An O atom (neighbours Zn at 1.86 Å (which has 3 O), In at 2.03 Å (4 O), In at 2.19 Å (6 O); 2.82 Å from the defect) at an O vacancy (charge +2; the missing O was bonded to 2 In and 1 Ga; nearest metals In at 2.4 Å, In at 2.5 Å, Ga at 2.9 Å, Ga at 3.0 Å and Zn at 3.1 Å) in a-InGaZnO4 at a low density of 5.53 g/cm³ (1 eV broadening, energies calibrated against the measured ZnO peak) was studied in r2SCAN with half a core hole (remark: such values missed their lab check; a learned potential made the glass), where its leading-edge position of the O K-edge XAS at σ_abs = 0.25 Mb equals 530.53 eV, its centre of gravity of the oxygen K-edge X-ray absorption spectrum over 528–548 eV equals 538.36 eV, its energy of the 1st of 3 peaks in the oxygen K-edge X-ray absorption spectrum equals 534.9 eV, its energy of the 2nd of 3 peaks in the O K-edge XANES equals 537.0 eV and its position of the 3rd of 3 oxygen K-edge X-ray absorption peaks equals 543.8 eV.
An O atom (neighbours Zn at 1.87 Å (which has 4 O), In at 2.06 Å (5 O), In at 2.08 Å (6 O)) in amorphous 4:2:3 indium-gallium-zinc oxide (quenched structure 2, no defects, broadening of 1 eV, energy axis shifted so the ZnO peak matches experiment) was studied in r2SCAN with a full core hole (remark: such values missed their lab check; a learned potential made the glass), where its leading-edge position of the O K-edge XAS at σ_abs = 0.25 Mb equals 531.23 eV, its centre of gravity of the oxygen K-edge X-ray absorption spectrum over 528–548 eV equals 538.52 eV, its energy of the 1st of 3 peaks in the oxygen K-edge X-ray absorption spectrum equals 532.9 eV, its energy of the 2nd of 3 peaks in the O K-edge XANES equals 537.5 eV and its position of the 3rd of 3 oxygen K-edge X-ray absorption peaks equals 544.6 eV.